Formula  Symmetry  Case  Theory  Remark  Result
O at the coherent Cu(111)/bilayer h-BN interface  -  1 solute per 0.66 nm², 1:1 surface unit cell match, twist angle 0°, BN strain 0.7% and 0.7%  rev-vdW-DF2  the same calculation in r2SCAN missed its lab check; an idealized interface, with no sites tried inside the BN; includes a transfer of charge that parted faces wouldn't have  change in ideal work of separation per segregant atom, Rice-Wang thermodynamic model, segregant on the BN fracture surface (negative if embrittling) 2.84 eV
monoclinic HfO2  P21/c  Mn on Hf's site, net spin 4 μB at charge -1 and 5 μB at charge -2  DD-r2SCAN  such barriers missed their lab check, and real ones can be far lower  height of the crossing point above the initial-state minimum in the configuration coordinate diagram, electron capture at q = -1 0.51 eV; Marcus electron-capture barrier, q = -1 0.59 eV